{"compound": "wurtzite GaN with 8.33% Gd on the cation sublattice", "system": "(0001) film at -2% biaxial strain, one quasi-random Ga44Gd4N48 cell", "method": "PBEsol", "remark": "not checked against measurements", "electromechanical coupling coefficient k_t² [%]": 1.2}
{"compound": "rutile GeO2", "space_group": "P42/mnm", "system": "vacancy of Ge, charge -3, spin 1/2, about C1 symmetry, nucleus: O with 2 Ge at 1.91 to 1.92 Å, with the most spin", "method": "r2SCAN on HSE06 geometries", "remark": "in a test radical the isotropic part was over 25% off the all-electron value", "isotropic hyperfine parameter a for ¹⁷O [MHz]": -92.3, "oxygen-17 anisotropic hyperfine constant b, defined by A∥ = a + 2b [MHz]": -117}
{"compound": "TiCl₄ on freestanding 1L-WS₂", "system": "coverage 0.72 per nm², intact", "method": "ωB97M-V//r2SCAN+rVV10", "remark": "not checked against measurements", "adsorption energy E_ads (negative = exothermic) [eV]": -0.51}
{"compound": "an isolated pair of neutral Ti and I atoms", "system": "lowest electronic state found, relative to the separate atoms", "method": "scalar-relativistic CCSD(T)", "remark": "not checked against measurements", "pair potential V(r) at r = 0.4 Å [eV]": 3598.2, "pair potential V(r) at r = 0.45 Å [eV]": 2620.1, "pair potential V(r) at r = 0.5 Å [eV]": 1944.0, "pair potential V(r) at r = 0.6 Å [eV]": 1078.7, "pair potential V(r) at r = 0.7 Å [eV]": 638.0, "pair potential V(r) at r = 0.8 Å [eV]": 404.9}
{"compound": "bare W(110) slab", "system": "surface W atom (bonded to 10 W, and to 2 C of the adsorbate; level with the adsorbate-free surface's top heavy atom) beside intact adsorbed hexafluoroacetylacetone (enol), coverage 0.88 per nm²", "method": "r2SCAN ΔSCF on r2SCAN+rVV10 geometries", "remark": "its lab check passed, but had no case like this", "binding energy of the W 4f7/2 photoemission line (zero at the Fermi level, calibrated using one measured line) [eV]": 30.98, "W 4f7/2 core-level shift with respect to the substrate line [eV]": -0.41, "initial-state contribution to the W 4f7/2 core-level shift relative to the substrate peak [eV]": -0.33, "final-state relaxation term in BE(W 4f7/2) − BE(substrate W 4f7/2) [eV]": -0.08}
{"compound": "Pt(111) (clean surface)", "system": "reaction Hacac → acac* + H* (by O-H scission; Hacac = acetylacetone (enol)), 1.07 nm² cell", "method": "optB88-vdW//r2SCAN+rVV10", "remark": "not checked against measurements; its electronic state is in doubt", "E(adsorbed products) − E(separated reactants) [eV]": -0.68}
{"compound": "wurtzite Al₀.₆₇Sc₀.₃₃N(0001) thin-film capacitor with its top and bottom Pt(111) electrodes shorted together", "system": "8 cation planes thick, ordered alloy with zigzag chains of the rarer cation, fcc Pt strained to fit the film, abrupt single-domain model, with 1/3 N added for each outermost cation at its top interface, polarized toward the top interface, at the interface that the polarization points toward", "method": "r2SCAN+rVV10", "remark": "not checked against measurements", "distance between the film's outermost cation plane and the first electrode plane [Å]": 2.71, "buckling Δz of the first electrode plane [Å]": 0.13, "net Bader charge on the half of the electrode adjacent to the interface [e/nm²]": -1.57, "avg. Bader charge, outermost film N [e]": -1.90, "largest outward offset of the film's N from its terminal cation layer [Å]": 1.72}
{"compound": "a-In-Ga-O (cation ratio In:Ga = 2:1)", "system": "O atom (bonded to 3 In at 2.08 to 2.11 Å), defect-free, quenched sample 2", "method": "r2SCAN", "remark": "such values missed their lab check; a learned potential made the glass", "¹⁷O quadrupolar coupling constant C_Q [MHz]": 4.20, "ηQ": 0.45}
{"compound": "H₃O⁺-mediated Si–N hydrolysis in the SiN_x cluster model Si(NH₂)₂F-NHSiH₃ in aqueous acid", "system": "6 further explicit waters, etchant at 1 mol/L, associative path", "method": "ωB97M-V/SMD//B3LYP-D4", "remark": "this method missed its lab check; probably overstates the barrier, as another protonated group would leave first; ωB97M-V's Si-N barriers are far below those from measured etch rates", "activation free energy at 25 °C (largest rise from the reactants or any earlier minimum) [kJ/mol]": 31.4, "lg(k/s⁻¹) per bond from Eyring theory at 25 °C and c(etchant) = 1 mol/L": 7.3}
{"compound": "orthorhombic Hf₀.₅Zr₀.₅O₂ film between (001)-oriented tungsten electrodes, with 6.0 extra oxygen atoms per square nanometer", "system": "O atom (bonded to 2 Hf at 2.02 to 2.17 Å and 1 W at 2.07 Å; 2.5 Å from the defect's centre; 1.9 Å into the orthorhombic Hf0.5Zr0.5O2 from the electrode's outer plane that the polarization points away from) at interstitial O (in the electrode's outer plane that the polarization points away from) in a stack", "method": "LAK ΔSCF on r2SCAN geometries", "remark": "atoms' shifts narrowly missed their lab check; one small model of the interface; the stack has a lower, rebuilt form", "O 1s core-level shift relative to the same atom in the defect-free structure [eV]": -0.06}
{"compound": "gas-phase reaction MoOF4 → MoF4 + O", "method": "a collision-limit estimate on PBE0-D3(BJ)", "remark": "not checked against measurements", "upper-limit estimate of log10(k∞ / s⁻¹) at T = 200 °C": -42.2, "upper-limit estimate of log10(k∞ / s⁻¹) at T = 300 °C": -31.7, "upper-limit estimate of log10(k∞ / s⁻¹) at T = 400 °C": -24.2}
{"compound": "Ru(0001) (clean surface)", "system": "reaction [C6H5N]H* + Hf(NEtMe)4 → [C6H5N]Hf(NEtMe)3* + HNEtMe (Hf(NEtMe)4 = tetrakis(ethylmethylamido)hafnium) at a full inhibitor layer of aniline (bound by aniline → C6H6N* + ½ H2; 1.9 per nm²), 1.57 nm² cell", "method": "r2SCAN+rVV10", "Bader partial charge on the reacting H atom in the transition-state structure [e]": 0.45, "Bader partial charge on the reacting Hf atom in the transition-state structure [e]": 2.44}
{"compound": "InGaZnO4", "space_group": "P2/m", "system": "vacancy of O next to interstitial H, with its cations ordered, on the O site with 1 Ga + 3 In neighbours at a mean 2.15 Å, net spin 0 μB at charge +3 and 1 μB at charge +2, in a metastable form at charge +2", "method": "DD-r2SCAN", "remark": "one charge is never the lowest (negative U); the pair isn't bound at some charges; an unsure charge correction; such values missed their lab check", "vertical photoionization energy for electron emission from charge state +2 [eV]": 1.89, "classical (Franck-Condon) emission energy for radiative hole capture at charge +2 [eV]": 2.20}
{"compound": "amorphous In-Ga-Zn-O (In:Ga:Zn = 2:1:2)", "system": "Zn atom (bonded to 4 O; 3.97 Å from the defect) at interstitial H (charge -1; as H on metal; nearest metals Zn at 1.6 Å, Zn at 1.7 Å, Ga at 2.8 Å, Zn at 3.3 Å and Ga at 3.3 Å)", "method": "r2SCAN", "remark": "such values missed their lab check; a learned potential made the glass; usually not the lowest form at this charge", "⁶⁷Zn NQCC (C_Q) [MHz]": -19.5, "ηQ": 0.60}
{"compound": "pentatitanium trisilicide", "space_group": "P6₃/mcm", "system": "vacancy-mediated migration of Ta, on Ti's site, paired with a vacancy of Ti", "method": "optB86b-vdW on r2SCAN geometries", "remark": "not checked against measurements; activation energies built on it missed their lab check", "activation energy for migration in the [001] direction [eV]": 3.05, "upper limit on the migration energy for diffusion in all three dimensions [eV]": 3.78, "energy of the highest solute–vacancy exchange transition state above the lowest-energy solute–vacancy pair [eV]": 2.10}
{"compound": "periodic (100) heterostructure of rutile-structured TiO₂ and SnO₂", "system": "1 and 3 cation planes in turn, stress-free", "method": "HSE06 on r2SCAN+rVV10 geometries", "remark": "not checked against measurements", "ΔE relative to 0.25 TiO₂ (rutile) + 0.75 SnO₂ (rutile) [meV per formula unit]": 41.2}
{"compound": "Si(110) surface with each topmost Si atom bonded to one H atom", "system": "etch step (*Si)(*SiH)SiF2 + H2O(g) → (*SiH)SiF2(OH) + *SiH (H2O breaking the Si-Si back bond; once the site has reacted with 1 HF), 1.25 nm² cell", "method": "rev-vdW-DF2//r2SCAN+rVV10", "remark": "r2SCAN+rVV10 missed its lab check on barriers; a higher saddle may lie on the way", "barrier height ΔE‡ above the adsorbed pre-reaction complex [eV]": 0.83, "barrier height relative to the separated reactants [eV]": 0.61, "backward barrier [eV]": 2.05}
{"compound": "gallium(III) phosphide", "space_group": "F-43m", "system": "P-site Bi at the (111) ISF, charge 0", "method": "HSE06 on r2SCAN geometries (VASP)", "remark": "not checked against measurements", "segregation energy at the site closest to the fault plane (negative = bound) [eV]": -0.047}
{"compound": "monoclinic zirconium oxide", "system": "Fe_{Zr} defect, charge +2, spin 3, about C1 symmetry, nucleus: O with 1 Fe at 2.21 Å and 2 Zr at 2.25 to 2.30 Å, 2.21 Å from the atom with the most spin", "method": "DD-PBE0 on HSE06 geometries", "isotropic hyperfine parameter a for ¹⁷O [MHz]": -15.6, "oxygen-17 anisotropic hyperfine constant b, defined by A∥ = a + 2b [MHz]": -19.7, "¹⁷O NQCC [MHz]": -14.0, "Voronoi spin population of the atom [electrons]": 0.960}
{"compound": "Si (Fd-3m) with Te on 3.12% of the Si sites (1.5×10²¹ cm⁻³)", "system": "periodic array of neutral dopants, at the undoped r2SCAN lattice, no spin-orbit coupling", "method": "r2SCAN", "remark": "the same calculation in HSE06 missed its lab check", "Fermi level with the valence band maximum set to zero [eV]": 1.175}
{"compound": "initially bare bixbyite In2O3(111), after adsorbing 10.1 H per nm²", "system": "reaction 1/2 H2(g) → H(surface), 1.78 nm² cell", "method": "r2SCAN+rVV10", "remark": "not checked against measurements; a rebuilt layer, which a real surface needn't reach; electrons probably enter the slab's conduction band, so it's sensitive to the cell and method", "average ΔE of reaction over the coverage range from zero to the present coverage [eV]": -0.23, "mean energy of reaction for raising the coverage from 6.8 per nm² to this value [eV]": -0.13}
{"compound": "reaction 17/4 TaSi2(s) + Ta(N(CH3)2)5(g) → 5/4 Si3N4(s) + 19/4 SiC(s) + 21/4 TaC(s) + 15 H2(g)", "method": "rev-vdW-DF2", "remark": "this method missed its lab check, putting depositions too far uphill", "ΔEel for the reaction [eV]": -8.62, "reaction free energy at 200 °C with each gas at 1 bar [eV]": -19.12, "reaction free energy at 300 °C with each gas at 1 bar [eV]": -20.62, "reaction free energy at 400 °C with each gas at 1 bar [eV]": -22.16}
{"compound": "PuNi3-type Ir₃Y", "system": "r2SCAN structure", "method": "r2SCAN", "(ρ₀λ)_a, constant mean free path [×10⁻¹⁶ Ω m²]": 15.3, "resistivity–mean free path product for transport along c, constant-λ approximation [×10⁻¹⁶ Ω m²]": 13.0, "resistivity × mean free path (constant MFP, based on direction-averaged conductivity) [×10⁻¹⁶ Ω m²]": 14.4}
{"compound": "amorphous In-Ga-Zn-O (In:Ga:Zn = 2:2:1)", "system": "O atom (bonded to 2 Ga and 1 Zn; 2.87 Å from the defect) at interstitial H (charge -1; as H on metal; nearest metals Ga at 1.8 Å, Zn at 1.9 Å, In at 2.0 Å, Ga at 3.3 Å and Zn at 3.7 Å)", "method": "HSE06 on r2SCAN geometries", "remark": "such values missed their lab check; a learned potential made the glass; usually not the lowest form at this charge", "¹⁷O quadrupolar coupling constant C_Q [MHz]": 5.21}